Computed values

With LDA on PBEsol geometries, we obtain for a random distribution of Si on the Ni sublattice of cubic trinickel silicide [Pm-3m] (concentration 8% on the nickel sublattice, 5.8 per 100 sites overall) a density of states at the Fermi level of 0.61 states/(eV atom). Calculations on an O atom (of a hydroxyl; neighbours Ga at 1.88 Å (which has 4 O), In at 2.17 Å (5 O); H at 0.977 Å; 0.98 Å from the defect) at interstitial H (charge +1; as a hydroxyl; nearest metals Ga at 2.3 Å, Zn at 2.5 Å, In at 2.6 Å, Ga at 2.8 Å and Zn at 3.4 Å) in low-density amorphous structure of InGaZnO4 at 5.24 grams per cubic centimetre with r2SCAN ΔSCF (remark: a learned potential made the glass; includes a lasting rearrangement of the glass; without the cell's charged background, about 0.2 eV higher per unit of positive charge) yield an O 1s BE shift vs. mean O BE of the defect-free film of 1.96 eV. With ωB97M-V//PBE0-D3(BJ), we obtain for gaseous Pd(dmap)2 (dmap: 1-dimethylamino-2-propoxo) a ground-state multiplicity of 1. Calculations on TaV2 Laves phase [Fd-3m] (geometry optimized at the r²SCAN level) with DFT (r2SCAN) yield a ρ₀λ product (constant mean free path approximation) of 9.48 ×10⁻¹⁶ Ω m². With optB88-vdW//rev-vdW-DF2, we obtain for the reaction Ru(EtCp)2* + O* → Ru(EtCp)* + cyclo[C(CH2CH3)(O)CHCHCHCH]* on Ru(0001) precovered with 5.0 O per nm² (lateral cell area: 1.59 nm²) (remark: the same calculation in rev-vdW-DF2 missed its lab check on clean surfaces' barriers; DFT didn't follow the whole path) an activation energy relative to the separately adsorbed reactants of 2.07 eV. With DFT (r2SCAN), we obtain for a water interstitial (H2O or 2 OH) in amorphous In-Ga-Zn oxide of atomic ratio In:Ga:Zn = 2:1:2 (at a site beside a void where it rests at charge 0 as two hydroxyls, with O bonded to Zn at 2.09 Å, In at 2.25 Å, In at 2.29 Å, and O bonded to Zn at 1.95 Å, In at 2.30 Å) (remark: a learned potential made the glass; not checked against measurements, and a related check on crystals missed; one site in one model) a relative energy of the two-OH form (intact molecule taken as zero) of -0.23 eV. Calculations on a Ga atom (bonded to 5 O; to 4 O without the defect; 2.95 Å from the defect) at interstitial H (charge -1; as a hydroxyl; nearest metals In at 2.5 Å, In at 2.6 Å, In at 2.6 Å, Ga at 2.9 Å and In at 3.0 Å) in amorphous phase of In-Ga-Zn-O with 1:2:1 cation stoichiometry with HSE06 on r2SCAN geometries (remark: such values missed their lab check; a learned potential made the glass; it may ionize in a larger cell; metals trap two of the electrons, and in HSE06 such forms are almost never as stable as charge +1; includes a lasting rearrangement of the glass) yield a gallium-71 quadrupolar coupling C_Q of 25.4 MHz. With DFT (r2SCAN), we obtain for Sn on Hf's site next to interstitial O in monoclinic HfO2 [P21/c] (charge 0, on the O site with 3 Hf at 2.04 to 2.14 Å) (remark: such values missed their lab check) an O 1s EB(defective) − EB(pristine) in the initial-state picture for an atom 1.2 Å from the defect centre of 2.67 eV, an O 1s EB(defective) − EB(pristine) in the initial-state picture for an atom 1.4 Å from the defect centre of 1.88 eV, an O 1s EB(defective) − EB(pristine) in the initial-state picture for an atom 2.0 Å from the defect centre of 0.13 eV, an O 1s binding energy shift from the defect-free crystal in the initial-state approximation, for one atom 2.1 Å from the defect centre (lower value of 2 site types at this distance) of 0.09 eV, an initial-state O 1s core-level binding energy shift relative to the pristine crystal for an atom 2.1 Å from the defect center (higher value of 2 inequivalent site types at that distance) of 0.24 eV and an O 1s EB(defective) − EB(pristine) in the initial-state picture for an atom 2.7 Å from the defect centre of 0.04 eV.